Computed values

Task: estimate the r2SCAN+rVV10 result for the (401) face of Ra₂Ba₂O(O₂)₃ (Pmma).
Answer: ionisation energy I at the semilocal level 3.54 eV and CBM depth below vacuum (semi-local functional) 0.56 eV

Task: estimate the r2SCAN+rVV10 result for the (100) surface of Pb3Ti2O7 (Cmc21) (against: water).
Answer: ionisation energy I at the semilocal level 4.80 eV and CBM depth below vacuum (semi-local functional) 2.18 eV

Q: What does r2SCAN+rVV10 give for the (0001) face of PbCdTeO₆ (P312) (atoms: as cut)?
A: The ionisation energy I at the semilocal level is 5.26 eV and the CBM depth below vacuum (semi-local functional) is 4.07 eV.

Task: estimate the r2SCAN+rVV10 result for the (110) face of chalcopyrite LiGaTe₂ (against: water).
Answer: ionisation energy I at the semilocal level 5.66 eV and CBM depth below vacuum (semi-local functional) 3.63 eV